compound & symmetry & system & theory & remark & step dipole per period along the edge (positive values lower the work function) [D] \\
\hline
MoSi$_2$ & - & ledge along [1$\bar{1}$0] on the (110)-oriented surface, C11b structure, unreconstructed, one layer high, from the vicinal (2 2 -1) surface with terraces 15.6 Å wide, lowest-energy edge termination in PBEsol at midway chemical potentials, whose least coordinated atom is Si with 5 neighbours, with 1 more Si atom per period than the crystal and its terraces would have & LDA on rescaled PBEsol geometries & such dipoles came out smaller than the few measured ones & -0.078 \\
Cu & Fm$\bar{3}$m & B-steps, running along a close-packed direction with triangular microfacets, on the (111) surface, no reconstruction, monolayer-high, from the (775) vicinal surface with 13.8 Å wide terraces & LDA on rescaled PBEsol geometries & such dipoles came out smaller than the few measured ones & 0.131 \\
W & Im$\bar{3}$m & ledge along [1$\bar{1}$0] on the (110)-oriented surface, no reconstruction, monolayer-high, from the (5 5 $\bar{2}$) vicinal surface with 7.9 Å wide terraces & LDA on rescaled PBEsol geometries & such dipoles came out smaller than the few measured ones & 0.423 \\
Al & Fm-3m & open step along [11-2] on the (111) surface, unreconstructed, one layer high, from the vicinal (354) surface with terraces 11.4 Å wide & GGA-PBEsol & rough, as it depends on the slab's thickness; such dipoles came out smaller than the few measured ones & -0.104 \\
Mo & Im$\bar{3}$m & ledge along [1$\bar{1}$0] on the (110)-oriented surface, no reconstruction, monolayer-high, from the (9 9 $\bar{2}$) vicinal surface with 14.1 Å wide terraces & r2SCAN+rVV10 on rescaled PBEsol geometries & such dipoles came out smaller than the few measured ones & 0.367 \\
NiAl & Pm$\bar{3}$m & ledge along [001] on the (110)-oriented surface, single-height step on vicinal (210) with 6.1 Å wide terraces, no reconstruction, PBEsol lowest-energy edge at midpoint chemical potentials, minimum coordination number 8 at Al, 0.5 extra Al atoms per repeat unit with respect to the bulk and terraces & RPBE on rescaled PBEsol geometries & such dipoles came out smaller than the few measured ones & 0.200 \\
Ag & Fm$\bar{3}$m & ledge along [1$\bar{1}$0] on the (110)-oriented surface, no reconstruction, monolayer-high, from the (7 7 $\bar{1}$) vicinal surface with 14.2 Å wide terraces & r2SCAN+rVV10 on rescaled PBEsol geometries & rough, as it depends on the slab's thickness; such dipoles came out smaller than the few measured ones & 0.002 \\
Rh & Fm-3m & step along [010] on the (100) surface, unreconstructed, one layer high, from the vicinal (501) surface with terraces 9.4 Å wide & GGA-PBEsol & such dipoles came out smaller than the few measured ones & 0.230 \\
WSi$_2$ & - & ledge along [1$\bar{1}$0] on the (110)-oriented surface, C11b structure, unreconstructed, one layer high, from the vicinal (1 1 -1) surface with terraces 7.8 Å wide, lowest-energy edge termination in PBEsol at midway chemical potentials, whose least coordinated atom is Si with 5 neighbours, with 1 more Si atom per period than the crystal and its terraces would have & GGA-PBEsol & such dipoles came out smaller than the few measured ones & -0.043 \\
Ta & Im$\bar{3}$m & ledge along [1$\bar{1}$1] on the (110)-oriented surface, no reconstruction, monolayer-high, from the (5 4 $\bar{1}$) vicinal surface with 12.1 Å wide terraces & GGA-PBEsol & such dipoles came out smaller than the few measured ones & 0.348 \\
Ir & Fm$\bar{3}$m & close-packed ledge of type A, with a fourfold microfacet, on (111)-oriented surfaces, no reconstruction, monolayer-high, from the (112) vicinal surface with 6.3 Å wide terraces & LDA on rescaled PBEsol geometries & such dipoles came out smaller than the few measured ones & 0.080 \\
Co & P6$_3$/mmc & [1$\bar{1}$00]-oriented open step edge on the (0001) face, stepped (11$\bar{2}$6) face without reconstruction, monolayer steps, 3.7 Å terrace width, two alternating step edges averaged & GGA-PBEsol & such dipoles came out smaller than the few measured ones & 0.330 \\